Within r2SCAN, BaCdIn3 [I-4m2, No. 119] (+2% uniaxial strain along [100]) is found to have a lowest optical-branch frequency at the BZ center (negative for an imaginary mode) of 26.42 cm-1.
Within PET-OMat-S (machine-learned potential), Au10InSn [C2/m, No. 12] is found to have a lowest optical-branch frequency at the BZ center (negative for an imaginary mode) of 31.86 cm-1.
Within r2SCAN, Cs2SrF4 [I4/mmm, No. 139] (at 2 GPa) is found to have a lowest optical-branch frequency at the BZ center (negative for an imaginary mode) of 41.40 cm-1.
hexagonal Be3N2 (-1.2% biaxial strain in the (0001) plane) was studied in PET-OMAD-S (machine-learned potential), where its lowest optical-branch frequency at the BZ center (negative for an imaginary mode) equals 236.2 cm-1.
Within PET-OMat-S (machine-learned potential), Ca4N2ClI [P-6m2, No. 187] (-2% uniaxial strain along [11-20]) is found to have a lowest optical-branch frequency at the BZ center (negative for an imaginary mode) of 59.55 cm-1.
Within HISS, La2In2O2Se3S [Pmc21, No. 26] is found to have a lowest optical-branch frequency at the BZ center (negative for an imaginary mode) of -33.25 cm-1.
Mg6HgO7 [Immm, No. 71] was studied in PBEsol, where its lowest optical-branch frequency at the BZ center (negative for an imaginary mode) equals -98.03 cm-1, its average high-frequency dielectric constant equals 4.214 and its directionally averaged long-wavelength refractive index equals 2.053.
Within r2SCAN, Mg3Hf2 [R-3m, No. 166] is found to have a lowest optical-branch frequency at the BZ center (negative for an imaginary mode) of 62.42 cm-1.
Within r2SCAN, Ca2Rh3As [R-3m, No. 166] (-1% biaxial strain in the (0001) plane) is found to have a lowest optical-branch frequency at the BZ center (negative for an imaginary mode) of 96.42 cm-1.
Within MACE-MPA-0 (machine-learned potential), W2GaC [P63/mmc, No. 194] (at 1.5 GPa) is found to have a lowest optical-branch frequency at the BZ center (negative for an imaginary mode) of 54.09 cm-1.
Within PBEsol, Hf4Ru [I4/m, No. 87] (at 6 GPa) is found to have a lowest optical-branch frequency at the BZ center (negative for an imaginary mode) of 70.12 cm-1.
Within PBEsol, full-Heusler VRu2Si (at 7.5 GPa) (remark: not the ground state) is found to have a lowest optical-branch frequency at the BZ center (negative for an imaginary mode) of 251.1 cm-1.